Simulation summary

Q: What does PET-OMat-S (machine-learned potential) give for Y2AgZn4Ga3 (P-4m2)?
A: The shear modulus (Hill average) is 31.08 GPa, the Young's modulus (Hill average) is 81.84 GPa, the elastic constant C11 is 106.5 GPa, the elastic constant C12 is 48.75 GPa, the elastic constant C13 is 64.04 GPa and the elastic constant C33 is 105.5 GPa.

Q: What does PET-OMAD-S (machine-learned potential) give for AlAg2AuSc4 (R-3m, rhombohedral) (same cell size and shape as Sc4AuAg2In)?
A: The shear modulus (Hill average) is 31.37 GPa, the Young's modulus (Hill average) is 83.09 GPa, the elastic constant C11 is 130.4 GPa, the elastic constant C12 is 60.96 GPa, the elastic constant C13 is 43.92 GPa and the elastic constant C33 is 150.3 GPa.

Q: What does GFN1-xTB (tight binding) give for Ti6C3N2 (C2/m, monoclinic)?
A: The shear modulus (Hill average) is 95.85 GPa, the Young's modulus (Hill average) is 253.3 GPa, the Poisson's ratio (Hill average) is 0.321, the longitudinal speed of sound in a polycrystal is 8.445 km/s, the transverse speed of sound in a polycrystal is 4.335 km/s and the elastic Debye temperature is 662.3 K.

Q: What does rev-vdW-DF2 give for Rh2I5Br (Cm, monoclinic)?
A: The shear modulus (Hill average) is 10.41 GPa, the Young's modulus (Hill average) is 26.55 GPa and the Poisson's ratio (Hill average) is 0.275.

Task: estimate the MACE-MPA-0+D3(BJ) (machine-learned potential) result for Sn2HfS6 (C2/m, monoclinic).
Answer: shear modulus (Hill average) 25.33 GPa, Young's modulus (Hill average) 64.17 GPa and Poisson's ratio (Hill average) 0.267

Q: What does SevenNet-0 (machine-learned potential) give for NiAuIn (Imma) (remark: doubtful: it relaxed to a cell whose proportions differ from the given one's by over 8%)?
A: The shear modulus (Hill average) is 33.38 GPa, the Young's modulus (Hill average) is 90.12 GPa, the Poisson's ratio (Hill average) is 0.350, the longitudinal speed of sound in a polycrystal is 3.603 km/s, the transverse speed of sound in a polycrystal is 1.732 km/s and the elastic Debye temperature is 219.5 K.

Q: What does PBEsol give for In2YNaCl6 (R3, rhombohedral)?
A: The shear modulus (Hill average) is 5.79 GPa, the Young's modulus (Hill average) is 15.67 GPa, the elastic constant C11 is 31.42 GPa, the elastic constant C12 is 22.27 GPa and the elastic constant C13 is 13.31 GPa.

Task: estimate the PET-MAD-S 1.6 (machine-learned potential) result for Zn2Ge2AsP2Sb (P1, triclinic).
Answer: shear modulus (Hill average) 39.51 GPa, Young's modulus (Hill average) 98.91 GPa, Poisson's ratio (Hill average) 0.252, longitudinal speed of sound in a polycrystal 4.914 km/s, transverse speed of sound in a polycrystal 2.830 km/s and elastic Debye temperature 331.4 K

Task: estimate the PET-OMat-S (machine-learned potential) result for W2CoPtNi2 (P4mm).
Answer: shear modulus (Hill average) 90.08 GPa, Young's modulus (Hill average) 239.5 GPa, elastic constant C11 402.2 GPa, elastic constant C12 136.3 GPa, elastic constant C13 182.6 GPa and elastic constant C33 305.4 GPa

As measured, CO2 (solid, Pa-3) at ambient pressure has a Young's modulus of 13.12 GPa (80 K).
Task: estimate the r²SCAN+D3(BJ) result for CO2 (P42/mnm, tetragonal) (pressure: 4 GPa).
Answer: shear modulus (Hill average) 10.96 GPa, Young's modulus (Hill average) 29.58 GPa, elastic constant C11 36.63 GPa, elastic constant C12 32.30 GPa and elastic constant C13 27.29 GPa

Q: What does PET-MAD-S 1.6 (machine-learned potential) give for NbTaN2 (P3m1, trigonal)?
A: The shear modulus (Hill average) is 59.31 GPa, the Young's modulus (Hill average) is 164.4 GPa, the elastic constant C11 is 290.9 GPa, the elastic constant C12 is 195.1 GPa, the elastic constant C13 is 163.9 GPa and the elastic constant C33 is 626.6 GPa.

Task: estimate the PBEsol result for Ni2Pd2Co3Mn (P-4m2, tetragonal).
Answer: shear modulus (Hill average) 91.96 GPa, Young's modulus (Hill average) 240.0 GPa, elastic constant C11 276.2 GPa, elastic constant C12 167.0 GPa, elastic constant C13 169.8 GPa and elastic constant C33 280.3 GPa

Task: estimate the PET-OMAD-S (machine-learned potential) result for Hf4TeS (P-6m2) (P-6m2 order with 50% unlike pairs).
Answer: shear modulus (Hill average) 64.74 GPa, Young's modulus (Hill average) 163.6 GPa, elastic constant C11 165.9 GPa, elastic constant C12 72.83 GPa, elastic constant C13 84.19 GPa and elastic constant C33 243.2 GPa

Q: What does PBEsol give for GaMnSi (Pnma, orthorhombic)?
A: The shear modulus (Hill average) is 133.6 GPa, the Young's modulus (Hill average) is 323.6 GPa, the Poisson's ratio (Hill average) is 0.211, the longitudinal speed of sound in a polycrystal is 7.200 km/s and the transverse speed of sound in a polycrystal is 4.357 km/s.

Q: What does rVV10 give for NOCl (Pnma)?
A: The shear modulus (Hill average) is 5.11 GPa, the Young's modulus (Hill average) is 13.79 GPa and the Poisson's ratio (Hill average) is 0.350.

Q: What does SOGGA give for ZnSiO3 (Amm2, orthorhombic) (same cell size and shape as ZnGeO3)?
A: The shear modulus (Hill average) is 38.61 GPa, the Young's modulus (Hill average) is 96.41 GPa, the Poisson's ratio (Hill average) is 0.249, the longitudinal speed of sound in a polycrystal is 5.910 km/s and the transverse speed of sound in a polycrystal is 3.419 km/s.

Task: estimate the PET-MAD-S 1.6 (machine-learned potential) result for Ga2AlTi6N3 (C2/m, monoclinic).
Answer: shear modulus (Hill average) 105.2 GPa, Young's modulus (Hill average) 253.1 GPa, Poisson's ratio (Hill average) 0.202, longitudinal speed of sound in a polycrystal 7.318 km/s, transverse speed of sound in a polycrystal 4.470 km/s and elastic Debye temperature 624.6 K

Task: estimate the PET-OMat-S (machine-learned potential) result for InCuIrTi (F-43m, cubic) (same cell size and shape as ZrIrCuIn).
Answer: shear modulus (Hill average) 5.80 GPa, Young's modulus (Hill average) 17.08 GPa, elastic constant C11 106.1 GPa, elastic constant C12 100.7 GPa, elastic constant C44 9.65 GPa and Poisson's ratio (Hill average) 0.472

Task: estimate the PBEsol result for TlKCl2 (R-3m, rhombohedral).
Answer: shear modulus (Hill average) 8.83 GPa, Young's modulus (Hill average) 23.23 GPa, elastic constant C11 31.86 GPa, elastic constant C12 12.37 GPa and elastic constant C13 17.88 GPa

Task: estimate the PET-OMat-S (machine-learned potential) result for MoTi2Si2 (P4/mbm, tetragonal).
Answer: shear modulus (Hill average) 110.4 GPa, Young's modulus (Hill average) 272.9 GPa, elastic constant C11 334.1 GPa, elastic constant C12 130.6 GPa, elastic constant C13 101.0 GPa and elastic constant C33 244.5 GPa

Q: What does EAM (force field) give for Ag4Pd5 (C2/m, monoclinic)?
A: The shear modulus (Hill average) is 39.43 GPa, the Young's modulus (Hill average) is 108.8 GPa, the Poisson's ratio (Hill average) is 0.379, the longitudinal speed of sound in a polycrystal is 4.214 km/s, the transverse speed of sound in a polycrystal is 1.858 km/s and the elastic Debye temperature is 250.1 K.

Q: What does rVV10 give for C4H5NO4S (P-1, triclinic)?
A: The shear modulus (Hill average) is 5.42 GPa, the Young's modulus (Hill average) is 14.40 GPa and the Poisson's ratio (Hill average) is 0.328.

Task: estimate the MACE-MPA-0 (machine-learned potential) result for Ni9FeZr2 (P4/mmm, tetragonal).
Answer: shear modulus (Hill average) 88.81 GPa, Young's modulus (Hill average) 230.2 GPa, elastic constant C11 286.2 GPa, elastic constant C12 139.2 GPa, elastic constant C13 143.8 GPa and elastic constant C33 265.9 GPa

Q: What does SevenNet-0 (machine-learned potential) give for Ir2CaSrO6 (C2/m, monoclinic)?
A: The shear modulus (Hill average) is 51.72 GPa, the Young's modulus (Hill average) is 137.8 GPa, the Poisson's ratio (Hill average) is 0.332, the longitudinal speed of sound in a polycrystal is 4.979 km/s, the transverse speed of sound in a polycrystal is 2.494 km/s and the elastic Debye temperature is 362.4 K.

Q: What does PET-MAD-S 1.6 (machine-learned potential) give for Hf4N3 (R-3m)?
A: The shear modulus (Hill average) is 126.8 GPa, the Young's modulus (Hill average) is 313.7 GPa, the elastic constant C11 is 359.0 GPa, the elastic constant C12 is 97.52 GPa, the elastic constant C13 is 130.3 GPa and the elastic constant C33 is 353.0 GPa.

Task: estimate the MACE-MPA-0 (machine-learned potential) result for MgEuSb (I4/mmm, tetragonal).
Answer: shear modulus (Hill average) 23.07 GPa, Young's modulus (Hill average) 58.45 GPa, elastic constant C11 72.12 GPa, elastic constant C12 41.37 GPa, elastic constant C13 16.21 GPa and elastic constant C33 85.05 GPa

Task: estimate the HSE06 result for InTi2Te4 (P2/m, monoclinic).
Answer: shear modulus (Hill average) 17.30 GPa, Young's modulus (Hill average) 43.06 GPa, Poisson's ratio (Hill average) 0.244, longitudinal speed of sound in a polycrystal 3.034 km/s, transverse speed of sound in a polycrystal 1.764 km/s and elastic Debye temperature 186.0 K

Q: What does BEEF-vdW give for RhSeBr (P3m1) (on the lattice of RhTeBr)?
A: The shear modulus (Hill average) is 10.71 GPa, the Young's modulus (Hill average) is 25.22 GPa, the elastic constant C11 is 71.22 GPa, the elastic constant C12 is 12.25 GPa and the elastic constant C13 is 1.52 GPa.

Task: estimate the PET-MAD-S 1.6 (machine-learned potential) result for LaGaPBi (C2221, orthorhombic).
Answer: shear modulus (Hill average) 32.22 GPa, Young's modulus (Hill average) 82.45 GPa, Poisson's ratio (Hill average) 0.280, longitudinal speed of sound in a polycrystal 3.818 km/s, transverse speed of sound in a polycrystal 2.112 km/s and elastic Debye temperature 237.1 K

Q: What does PET-MAD-S 1.6+D3(BJ) (machine-learned potential) give for Na2TeF6 (P-31c, trigonal)?
A: The shear modulus (Hill average) is 15.62 GPa, the Young's modulus (Hill average) is 40.55 GPa, the highest zone-centre vibration of the computed cell is 538.6 cm⁻¹, the energy relative to the P312 order is -3.045 meV/atom, the Poisson's ratio (Hill average) is 0.298 and the longitudinal speed of sound in a polycrystal is 3.864 km/s.

Q: What does MACE-MPA-0 (machine-learned potential) give for Hg3Ti9CN2 (P-3m1, trigonal)?
A: The shear modulus (Hill average) is 67.05 GPa, the Young's modulus (Hill average) is 169.9 GPa, the elastic constant C11 is 212.5 GPa, the elastic constant C12 is 77.05 GPa, the elastic constant C13 is 74.73 GPa and the elastic constant C33 is 217.1 GPa.

Measurements on CaB6 (Pm-3m) find a Young's modulus of 451 GPa (CaB6 type).
Q: What does PBEsol give for CaB6 (Pm-3m, cubic)?
A: The shear modulus (Hill average) is 84.16 GPa, the Young's modulus (Hill average) is 213.4 GPa, the elastic constant C11 is 440.4 GPa, the elastic constant C12 is 9.62 GPa, the elastic constant C44 is 39.40 GPa and the Poisson's ratio (Hill average) is 0.268.